Computed values

Formula  Symmetry  Case  Theory  Result
Zr2MnRh (110) surface  P4/mmm, tetragonal  6.8 Å thick film  DFT-r2SCAN  magnetic moment 0.56 μB per atom
LaPdGaAl  R3m, rhombohedral  -  DFT-r2SCAN  density of states within about 0.2 eV of the Fermi level 0.597 states/eV per atom; mean Fermi velocity 4.218 10⁵ m/s